Simulation summary

Within MACE-MPA-0 (machine-learned potential), the (101) anti-ThCr2Si2-type BiGd2O2 surface (t_film = 11.2 Å) is found to have a surface energy of 0.8 J m-2. Within PBE+D3(BJ), a 2D slab of Bi4Sb2Se3Te6 (Cm, no. 8) (2-layer-thick film) is found to have an electron effective mass m* of 0.09 m_0. A substitutional Zn impurity at the Ga site (Zn(Ga)) (site 2 of 2) in Ga2GeMgN4 (I-4, no. 82) (1 of 10 replaced) was studied in DFT-r2SCAN, where its total spin magnetic moment of the cell equals 1 Bohr magnetons and its highest spin moment of any atom equals 0.130 Bohr magnetons. Neutral antisite Si on the Ni sublattice (Si(Ni)) in NiPtSi2 (Pmc2_1, no. 26) (periodic cell with 32 atoms) was studied in DFT-PBEsol, where its mean density of states in a window of roughly ±0.4 eV centred on EF equals 0.301 states/eV per atom. the (10-10) hexagonal gallium phosphide surface (t_film = 9.9 Å) was studied in DFT (LDA), where its mean nearest-neighbour (NN) spacing equals 2.294 Å, its film thickness measured between the outermost atomic centers equals 8.095 Å and its closest atom–atom distance equals 2.233 Å. Within DFT-PBEsol, a substitutional Cd impurity at the Al site (Cd(Al)) in Al2LaO6Y (R32, no. 155) (1 of 8 replaced) is found to have a total spin magnetic moment of the cell of 0.999 Bohr magnetons. Within rSCAN, Ti2CSn MAX phase (P63/mmc) is found to have a mean density of states in a window of roughly ±0.4 eV centred on EF of 0.455 states/eV per atom. Within DFT-PBE, Hf2GeSi3N8 (Pm) is found to have an average distance d_avg from Hf to the 4 nearest atoms of 2.011 Å. ordered Sc0.8In0.2N (C2/m, no. 12) was studied in MACE-MPA-0+D3(BJ) (machine-learned potential), where its volume equals 11 Å³ per atom. Within r2SCAN+D3(BJ), a neutral vacancy on the Sn sublattice (V(Sn)) in zinc-blende tin carbide (periodic cell with 32 atoms) (remark: doubtful) is found to have a calculated widest band gap in the vicinity of the Fermi level of 0.541 eV. Within DFT-PBE, the (001) Pd3Ti2 surface (Cmcm, no. 63) (t_film = 9.3 Å) is found to have a calculated band-gap energy of 0.0 eV. AgBiCrMoO8 (I-4, no. 82) was studied in PBE+U, where its electron effective mass m* equals 1.87 m_0. Cu3Au-type Ag3Au was studied in WC, where its bulk modulus K equals 140 GPa. Within DFT-PBEsol, the (001) Ru2Si surface (Pnma, no. 62) (t_film = 11.1 Å) is found to have a surface energy of 2.7 J m-2. A neutral Te vacancy (3-fold site) in a sheet of Sb2SSeTe (20-atom cell, from the pure elements) was studied in revPBE (remark: doubtful: it includes the strain energy of another functional's geometry), where its formation enthalpy equals 1.0 eV. Within LDA+U, a substitutional Cl impurity at the S site (Cl(S)) (site 8 of 8) in zinc sulfide (P3m1, no. 156) (12.5% Cl-doped) (remark: doubtful) is found to have a total spin magnetic moment of the cell of 0.225 Bohr magnetons and a highest spin moment of any atom of 0.045 Bohr magnetons. A substitutional Ti impurity at the In site (Ti(In)) in ordered In0.25Ga0.5Al0.25As (P-4m2, no. 115) (1 of 4 replaced) was studied in DFT-HSE06 (remark: doubtful), where its calculated widest band gap in the vicinity of the Fermi level equals 1.392 eV. Within DFT-PBEsol, CdHg2Pr (Fm-3m, no. 225) (remark: not the ground state) is found to have a unit-cell parameter a of 7.202 Å. In experiments on GaN (P63mc), the ionisation energy is 7.5 eV (p-type; sum of electron affinity and band gap). Within HSE06@PBE, the (110) cubic gallium nitride surface (t_film = 6.4 Å) is found to have a VBM depth below vacuum of 6.7 eV. In the lab, bulk SiO2 (quartz, P3121) shows a band gap of 9.0 eV (approximate). Within HSE06@PBE, the (0001) alpha-quartz silica surface (P3_221, no. 154) (t_film = 9.1 Å) is found to have a calculated band-gap energy of 5.7 eV. The (001) surface of gamma-TiCu (P4/nmm) (11.8 Å film) was studied in DFT-PBE, where its mean density of states in a window of roughly ±0.2 eV centred on EF equals 1.147 states/eV per atom. HfSnGeSi3N8 (Pm) was studied in DFT-PBE, where its electron effective mass m* equals 0.36 m_0. Within DFT-PBEsol, the (11-20) surface of Sn2STe (R-3m) (6.4 Å film) is found to have an electron work function of 4.3 eV. In experiments on In0.5Al0.5P (alloy, F-43m), the smallest direct gap is 2.61 eV (film, 6e+17 carriers per cm³, p-type cladding layer in laser structure, photoreflectance). Within HSE06@PBE, the (010) ordered In0.5Al0.5P surface (Cm, no. 8) (t_film = 8.0 Å) is found to have a calculated band-gap energy of 2.5 eV.